Simulation summary

[r2SCAN + T-matrix and Boltzmann transport] α-Al2O3 (R-3c), Re on Al's site, charge +1, 3 unpaired electrons, no free-carrier scattering, averaged over directions (remark: this method missed its lab check on dopants that give free carriers; the defect's scattering is probably a little low; leaves out scattering by the defect's spin or reorientation; may not be converged in the phonon mesh): 300 K lattice thermal conductivity at a defect density of 1E17 cm-3 = 39.5 W/(m·K), phonon thermal conductivity at 300 K and a defect density of 1 × 10¹⁸ cm⁻³ = 39.1 W/(m·K), kL (300 K, defect conc. 1e19 cm⁻³) = 36.4 W/(m·K), 300 K lattice thermal conductivity at a defect density of 1E20 cm-3 = 25.8 W/(m·K), phonon thermal conductivity at 300 K and a defect density of 1 × 10²¹ cm⁻³ = 10.9 W/(m·K)
[a collision-limit estimate on ωB97M-V//PBE0-D3(BJ)] gas-phase reaction B(OH)2 → B(OH) + OH (remark: not checked against measurements): common logarithm of an upper bound on the high-pressure-limit rate constant in s⁻¹ at 200 °C = -26.2, common logarithm of an upper bound on the high-pressure-limit rate constant in s⁻¹ at 300 °C = -18.5, common logarithm of an upper bound on the high-pressure-limit rate constant in s⁻¹ at 400 °C = -13.1
[r2SCAN] non-crystalline In–Ga–Zn oxide with [In]:[Ga]:[Zn] = 4:2:3, Ga atom (bonded to 4 O; 3.12 Å from the defect) at an O vacancy (charge 0; the missing O was bonded to 1 In, 1 Ga and 1 Zn; nearest metals In at 1.4 Å, Zn at 1.9 Å, Zn at 2.7 Å, Ga at 3.1 Å and In at 3.4 Å) (remark: not checked against measurements; a learned potential made the glass; with the core hole its sign may differ): initial-state ΔBE(Ga 1s) vs. the Ga mean in the defect-free film = 0.07 eV, initial-state ΔBE(Ga 1s) vs. the same atom without the defect = -0.06 eV
[r2SCAN+rVV10] anatase TiO2:W,N (1 W replacing Ti, 2 N replacing O, 8-formula-unit cell), most stable ordering identified (Cm), optimized at zero stress (remark: not checked against measurements): ⟨Ti–X⟩ bond length = 1.954 Å, shortest Ti–X bond (X = any bonded atom) = 1.845 Å, effective number of nearest neighbors around Ti = 5.9, largest titanium shift from the ideal position = 0.16 Å, ⟨W–X⟩ bond length = 1.904 Å, shortest W–X bond (X = any bonded atom) = 1.775 Å